Simulation summary

According to RPBE//rev-vdW-DF2, the reaction Me-amd* → CH3CNCH3* + CH3N* on Sc/Si-terminated ScSi(010) (axes c < a < b) (Me-amd: N,N'-dimethylacetamidinate) (remark: the surface itself rearranges; the barrier may be too low, as DFT didn't follow the whole path) has an energy barrier for the surface reaction from the adsorbed initial state of 2.02 eV.
According to HSE06 on r²SCAN geometries, V_O at the c-type threading screw dislocation in zinc(II) oxide (P6_3mc) (b = [0001], line direction [0001], lowest-energy core found, one defect every 10.4 Å along the line) (remark: not checked against measurements) has a stable q (core site, E_F − E_V = E_g/2) of 2 e, a lowest-formation-energy charge state in the bulk crystal, E_F at midgap of 2 e, a (+2/0) transition level above the bulk valence band maximum for the defect at the dislocation core of 2.10 eV and a +2/0 charge-state transition energy in the bulk crystal, away from the dislocation, referenced to the bulk valence band edge of 1.62 eV.
According to r²SCAN+rVV10//rev-vdW-DF2, SiH2Cl2 adsorbed on the O-precovered (14.5 nm⁻²), Si-terminated (112) surface of tetragonal WSi2 (slab cell with a surface area of 1.24 nm²) (remark: the same calculation in rev-vdW-DF2 missed its lab check on clean surfaces; the surface itself rearranges; it may split as it lands; the layer has a lower arrangement that the search missed; may include a further rebuilding of the surface) has an E_ad (negative = bound) of -0.51 eV and a change in adsorbate binding energy from the clean surface (positive = weakened, negative = strengthened) of -0.11 eV.
At the DFT-r2SCAN level, an O atom (bonded to 3 Ga; 3.05 Å from the defect) at interstitial H (charge +1; as a hydroxyl; nearest metals Ga at 2.4 Å, Ga at 2.5 Å, Ga at 3.0 Å, Ga at 3.1 Å and Ga at 3.2 Å) in a-Ga2O3 (remark: not checked against measurements; a learned potential made the glass; without the cell's charged background, about 0.2 eV higher per unit of positive charge; with the core hole its sign may differ) shows an O 1s binding energy shift without final-state effects, relative to the O average in the defect-free film of 0.23 eV and a ΔE_B(O 1s, initial state) with respect to the same site in the defect-free cell of 0.18 eV.